1. BeMnF6 (C2): r2SCAN meta-GGA energy cost of F2 loss 3.03 eV per molecule, weight fraction released as F2 in the first step 10.7 %
2. MgNiMnO4 (Pmma): r2SCAN+U bulk modulus B 144 GPa